First-principles data

CeThO4 in P4/mmm by PBEsol => net moment 0.00 μB per atom
ScIrH$_6$ (scandium iridium hydride) in R-3m by r2SCAN => net moment 0.00 μB per atom
Ir$_4$Pt$_2$PbLiNaB$_7$N$_7$Te$_{12}$ in P3 by r²SCAN+rVV10 => net moment 0.00 μB per atom
Al$_2$SiSe in P-4m2 by r²SCAN+rVV10 => net moment 0.00 μB per atom
MgIn30TcSe40S8 in P1 by r²SCAN+rVV10 (remark: the magnetic order is undecided) => net moment 0.04 μB per atom
La2Mn2O3Se2 in I4/mmm by HSE06 => net moment 0.00 μB per atom
NaPtGa$_2$ intermetallic in R-3m by r²SCAN+rVV10 => net moment 0.00 μB per atom
PrIrSi in I41md by r2SCAN (remark: 4f moments left out) => net moment 0.00 μB per atom
K$_2$Rb$_2$OCl$_2$ in I4/mmm by r²SCAN+rVV10 => net moment 0.00 μB per atom
TiRu$_4$Ga$_5$ intermetallic in Cmmm by r2SCAN => net moment 0.00 μB per atom
Sr3Mg2RuO3 in P4/nmm by r2SCAN => net moment 0.00 μB per atom
ordered InSe$_{0.25}$S$_{0.75}$ in P3m1 by r²SCAN+rVV10 => net moment 0.00 μB per atom
La$_8$Gd$_8$Al$_{16}$O$_{47}$ (lanthanum gadolinium aluminum oxide) in Pm by r2SCAN (remark: the magnetic order is undecided) => net moment 0.71 μB per atom
InTiS$_2$ (indium titanium sulfide) in R-3m by r2SCAN => net moment 0.00 μB per atom
ZnTi2O4F2 in C2 by r2SCAN => net moment 0.00 μB per atom
Sb15IF48 in Cm by optB86b-vdW => net moment 0.00 μB per atom
B$_2$AsP in Pna2$_1$ by r²SCAN+rVV10 => net moment 0.00 μB per atom
CaTi$_4$Sn$_3$O$_{12}$ (calcium titanium tin oxide) in P-1 by PBEsol => net moment 0.00 μB per atom
La$_3$As$_2$Se in Immm by r2SCAN => net moment 0.00 μB per atom
Pt$_5$PbBi intermetallic in I4/mmm by LDA => net moment 0.00 μB per atom
Cs$_6$Sc$_8$O$_{15}$ (cesium scandium oxide) in C2/m by LDA => net moment 0.00 μB per atom
ScCuSb (scandium copper antimonide) in P-6m2 by r2SCAN => net moment 0.00 μB per atom
Ag$_3$InF$_6$ (silver indium fluoride) in P-31c by r²SCAN+rVV10 => net moment 0.00 μB per atom
Cu$_{31}$S$_{16}$ (copper sulfide) in P1 by r2SCAN => net moment 0.00 μB per atom
chalcostibite CuSbS2 in Pnma by r²SCAN+D4 => net moment 0.00 μB per atom
CoGa$_3$O$_6$ (cobalt gallium oxide) in P2$_1$/m by r2SCAN => net moment 0.00 μB per atom
Sr$_4$H$_2$O$_3$ in R-3m by r2SCAN => net moment 0.00 μB per atom
Fe$_3$V$_2$O$_{12}$As in Cmcm by r²SCAN+U => net moment 0.00 μB per atom
Ag$_6$SnF$_{12}$ (silver tin fluoride) in R-3 by r2SCAN (remark: the magnetic order is undecided) => net moment 0.11 μB per atom
Fe$_3$Ni$_9$Zn$_2$P$_7$ (iron nickel zinc phosphide) in P-6 by r2SCAN => net moment 0.00 μB per atom
LaCu$_3$Fe$_4$O$_{12}$ (lanthanum copper iron oxide) in Im-3 by r²SCAN+U => net moment 0.00 μB per atom
GeS in P2$_1$3 by r²SCAN+rVV10 => net moment 0.00 μB per atom